{"formula": "CoCl3", "sg": "R-3", "case": "sheet, 3 layers", "xc": "r²SCAN+rVV10", "harmonic mean of the directional hole effective masses [m_e]": 3.053}
{"formula": "tetragonal LaPdNiGe2", "sg": "P4/nmm, #129", "xc": "DFT (PBEsol)", "bulk modulus B [GPa]": 124}